Computed values

Task: estimate the r2SCAN+U result for Mn8O13F3 [P1, triclinic].
Answer: atomic volume 9.8 Å³ per atom

Task: estimate the r2SCAN result for Ba3Ni4Ga4 [I-43m].
Answer: atomic volume 20.9 Å³ per atom

Q: What does r2SCAN give for RuMg4Y [Cmmm, orthorhombic]?
A: The atomic volume is 21.5 Å³ per atom.

Task: estimate the r2SCAN result for In9Mg2Ca3 [Immm, orthorhombic].
Answer: atomic volume 26.1 Å³ per atom